Calculated properties

crystal & symmetry & case & functional & remark & result \\
\hline
monoclinic zirconium(IV) oxide & P2$_1$/c & $\mathrm{Ta_{Zr}}$–$\mathrm{Cl_{O}}$ pair, charge 0, spin 1, on the O site with 3 Zr at a mean 2.09 Å, about C1 symmetry, nucleus: Cl with 1 Ta at 2.36 Å, 2 Zr at 2.44 to 2.61 Å and 3 O at 2.65 to 2.71 Å, part of the defect, 2.36 Å from the atom with the most spin & hybrid DFT (HSE06) & - & net unpaired spin inside the atomic Voronoi polyhedron 0.056 electrons; local s-channel spin population (PAW-sphere projection) -0.001 electrons; local p-channel spin population (PAW-sphere projection) -0.010 electrons; atomic d spin population ρ$_d$ (PAW sphere) 0.019 electrons \\
gaseous VCl3(NMe2) & - & name: trichloro(dimethylamido)vanadium & binary-encounter-Bethe (BEB) theory on G0W0 levels//ωB97X-D3(BJ) & not checked against measurements & peak total electron-impact ionisation cross-section 22.0 Å²; energy of the electron-impact ionisation cross-section maximum 74 eV \\
hafnium(III) nitride (HfN) & Fm$\bar{3}$m & isolated [110] wire in vacuum, 1.28 nm in diameter,, 36 atoms per repeat, as Hf18N18 & PBEsol on rescaled r2SCAN geometries & another spin state competes & density of states at the Fermi level 0.404 states/(eV atom) \\
protonolysis reaction Hf(OH)$_3$F(g) + H$_2$O(g) → Hf(OH)$_4$(g) + HF(g) & - & - & transition-state theory with Eckart tunneling on ωB97M-V//ωB97X-D3(BJ) & this method missed its lab check on rates & log10 of the per-collision reaction probability at 100 °C in the high-pressure limit -7.4; log10 of the per-collision reaction probability at 200 °C in the high-pressure limit -6.0; log10 of the per-collision reaction probability at 300 °C in the high-pressure limit -5.4; log10 of the per-collision reaction probability at 400 °C in the high-pressure limit -5.1 \\
Al(CH3)2Cl adsorbed on Al-terminated θ-CuAl2(001) precovered with 2.2 dmap per nm² & - & 1.83 nm² cell, dmap: 1-dimethylamino-2-propoxide & rev-vdW-DF2 & this method missed its lab check on clean surfaces; the surface itself rearranges & adsorption energy ΔE$_{ads}$ (exothermic negative) -1.34 eV \\
ligand exchange between RuF5 and SiH3N(CH3)2 to give Ru(N(CH3)2)F4 and SiH3F in the gas phase & - & - & CCSD(T)//ωB97X-D3(BJ) & not checked against measurements & ΔH of reaction at 298 K -260.6 kJ mol⁻¹ \\
rhombohedral LaAlO3 & R-3c & Fe on Al's site, in its lowest form at each charge & hybrid DFT (HSE06) & rough, as the host's stress is far from linear; the supercell may bias an open shell's anisotropy; a doubtful electronic state; not checked against measurements & change in defect formation energy at -1.5% volumetric strain under hydrostatic deformation, charge state -1, Fermi level at the VBM 208 meV; change in defect formation energy at +1.5% volumetric strain under hydrostatic deformation, charge state -1, Fermi level at the VBM -204 meV; formation enthalpy change of the defect in charge state -1 with +2% equibiaxial strain in the (001) plane, Fermi energy at the valence-band edge -640 meV; formation enthalpy change of the defect in charge state -1 with uniaxial loading along [100] to -1% strain, preferred orientation, Fermi energy at the valence-band edge -46 meV; formation enthalpy change of the defect in charge state -1 with uniaxial loading along [100] to +1% strain, preferred orientation, Fermi energy at the valence-band edge -100 meV \\
non-crystalline In$_2$O$_3$ & - & In atom (neighbours O at 2.06, 2.10, 2.16, 2.16 and 2.31 Å; nearest metal In at 3.13 Å; 2.87 Å from the defect) at interstitial H (charge +1; as a hydroxyl; nearest metals In at 2.6 Å, In at 2.7 Å, In at 2.8 Å, In at 2.9 Å and In at 2.9 Å) & DFT (r2SCAN) & not checked against measurements; a learned potential made the glass; without the cell's charged background, about 0.2 eV higher per unit of positive charge; with the core hole its sign may differ & initial-state contribution to the In 1s binding energy shift from the average over In atoms in the defect-free film 0.23 eV; initial-state indium 1s core-electron binding energy minus that of the same atom without the defect 0.40 eV \\
cadmium(II) telluride (CdTe) & - & $\mathrm{F_{Te}}$ defect, in its lowest form at each charge & hybrid DFT (HSE06) & not checked against measurements & (−1/+1) defect level above the top of the valence band 1.47 eV; dε(+1/-1)/dP, referenced to the VBM -125 meV/GPa; pressure derivative of the (+1/-1) level depth below the conduction-band minimum 211 meV/GPa \\
TS for the homogeneous vapor-phase exchange of ligands that converts GeH$_2$(CH$_2$CH$_3$)$_2$ and Zn(C$_2$H$_5$)$_2$ into GeH(CH$_2$CH$_3$)$_3$ and ZnH(C$_2$H$_5$) & - & singlet path & ωB97X-D3(BJ) & - & incipient Zn–H bond distance 1.63 Å; MBO(Zn···H) for the bond being formed 0.64 \\
wurtzite Al$_{0.67}$Sc$_{0.33}$N(0001) film sandwiched between two Pt(111) electrodes under short-circuit boundary conditions & - & 8 cation planes thick, ordered alloy with zigzag chains of the rarer cation, fcc Pt strained to fit the film, abrupt single-domain model, with Ru in place of the metal of the electrode's first plane at its top interface, polarized toward the top interface, at the interface that the polarization points away from & r2SCAN+rVV10 & not checked against measurements & areal density of Al(film)–Pt(electrode) contacts 21.7 per nm²; length of the shortest contact between aluminum in the film and platinum in the electrode 3.01 Å; average Al(film)–Pt(electrode) contact distance 3.05 Å \\
substitutional Pd on the Si site 2.3 Å below the Mo/Si-terminated (110) surface of tetragonal MoSi$_2$ & - & - & r2SCAN+rVV10 on rescaled rev-vdW-DF2 geometries & the same calculation in rev-vdW-DF2 missed its lab check on pure metals & reaction energy ΔE for host + Pd(s) → Pd-substituted host + Si(s) 2.39 eV; energy of segregation from the corresponding site 4.5 Å deep to this site (negative if favorable) -0.20 eV \\
sapphire (aluminum(III) oxide) & - & $\mathrm{Mg_{Al}}$–$\mathrm{Ga_{Al}}$ pair, charge 0, spin 1/2, about C1 symmetry, nucleus: Ga with 5 O at 1.84 to 2.08 Å, part of the defect, 2.33 Å from the atom with the most spin & PBEsol on HSE06 geometries & the isotropic part lacks core polarization & Fermi contact term for ⁶⁹Ga -32.7 MHz; b(⁶⁹Ga) (axial hf term, A∥ = a + 2b) 1.72 MHz \\
amorphous In-Ga-Zn oxide (In:Ga:Zn = 10:1:1) & - & O atom (neighbours Ga at 1.88 Å (which has 5 O), Zn at 1.93 Å (4 O), In at 2.13 Å (5 O); 1.88 Å from the defect) at an O vacancy (charge +2; the missing O was bonded to 2 In and 1 Zn; nearest metals Zn at 2.2 Å, In at 2.3 Å, In at 2.9 Å, Ga at 3.0 Å and In at 3.6 Å) & DFT (r2SCAN) & such values missed their lab check; a learned potential made the glass & ¹⁷O quadrupole coupling constant (C_Q) 3.66 MHz; electric field gradient asymmetry parameter 0.47 \\
bond scission in Si$_3$H$_8$* to give SiH$_3$SiH$_2$* and SiH$_3$* on Si-terminated Mo$_3$Si(110) with a pre-existing I adlayer of 5.9 atoms per nm² & - & 1.35 nm² cell & harmonic transition-state theory on RPBE//rev-vdW-DF2 & it may split as it lands; the layer rearranges into a higher form than its reference, and a lower one may exist; no saddle, and the path may rise further; the reactant is unbound in this method, so this means little & log10 of the forward rate constant in s⁻¹ at 200 °C -19.9; log10 of the forward rate constant in s⁻¹ at 300 °C -14.8; log10 of the forward rate constant in s⁻¹ at 400 °C -11.2 \\
HCOOH on iridium(111) with a Me-amd precoverage of 2.5 per nm² & - & 1.61 nm² cell, Me-amd: N,N'-dimethylacetamidinate & r2SCAN+rVV10//rev-vdW-DF2 & the same calculation in rev-vdW-DF2 missed its lab check on clean surfaces & adsorption energy ΔE$_{ads}$ (exothermic negative) -0.93 eV \\